Simulation summary

Task: estimate the HSE06 (relaxed in HSE06) result for a substitutional fluorine impurity (F_O) in an amorphous oxide of In and Ga in the atomic ratio 2:1 (O site with d(O–Ga) = 1.83 Å and d(O–In) = 2.03, 2.11 Å in the defect-free cell) (remark: a learned potential made the glass; not checked against measurements; one site in one model).
Answer: reaction energy of filling the O vacancy (negative if favourable) (from ½F2, charge 0 when empty and +1 when filled, Fermi level at the conduction band minimum) -4.39 eV and reaction energy of filling the O vacancy (negative if favourable) (from ½F2, charge +2 when empty and +1 when filled, Fermi level at the conduction band minimum) -4.09 eV

Task: estimate the HISS result for one F atom replacing one O atom in a-InGaZnO4 (at an O site originally bonded to Ga at 1.93 Å, Zn at 1.95 Å, Ga at 1.97 Å) (remark: a learned potential made the glass; not checked against measurements; one site in one model).
Answer: reaction energy of filling the O vacancy (negative if favourable) (from ½F2, charge 0 when empty and +1 when filled, Fermi level at the conduction band minimum) -5.21 eV and reaction energy of filling the O vacancy (negative if favourable) (from ½F2, charge +2 when empty and +1 when filled, Fermi level at the conduction band minimum) -4.58 eV